DFT results

Within ωB97X-D3(BJ), the vapor-phase ligand metathesis of MoO₂Br₂ with TiCl₄ giving MoO₂BrCl and TiBrCl₃ is found to have a ΔSTS (298 K, 1 bar, singlet, step 1 of 2, vs. separated reactants) of -173.0 J/(mol K) and a zero-point correction to the barrier measured from the separated reactants for step 1 of 2 on the singlet pathway of 1.8 kJ/mol. the gas-phase ligand exchange Cu(acac)2 + SiCl₄ → Cu(acac)Cl + SiCl₃OC(CH₃)(CHC(CH₃)(O)) (acac: acetylacetonate) was studied in ωB97X-D3(BJ), where its transition-state entropy at 298 K and 1 bar (relative to the separated reactants, doublet path, step 1 of 2) equals -184.5 J/(mol K) and its zero-point contribution to the transition-state enthalpy (relative to the separated reactants, doublet path, step 1 of 2) equals 2.7 kJ/mol. Within ωB97X-D3(BJ), the gas-phase formation of W(NH₂)₃Cl₃ and HCl from W(NH₂)₂Cl₄ and NH₃ by protonolysis is found to have a ΔSTS (298 K, 1 bar, singlet, step 1 of 2, vs. separated reactants) of -157.9 J/(mol K) and a zero-point correction to the barrier measured from the separated reactants for step 1 of 2 on the singlet pathway of 9.5 kJ/mol. Within ωB97X-D3(BJ), the ligand exchange Mo(N(CH₃)₂)4(g) + SiH₂I₂(g) → Mo(N(CH₃)₂)3I(g) + SiH₂IN(CH₃)₂(g) is found to have a ΔSTS (298 K, 1 bar, singlet, step 2 of 2, vs. separated reactants) of -230.5 J/(mol K) and a zero-point correction to the barrier measured from the separated reactants for step 2 of 2 on the singlet pathway of 17.5 kJ/mol.